Calculated properties

compound; space group; system; functional; density of states within about 0.4 eV of the Fermi energy [states/eV per atom]
La2Cu2GeSn; P-6m2; As substituting for Ge, 1 in 4; r2SCAN+SOC; 0.557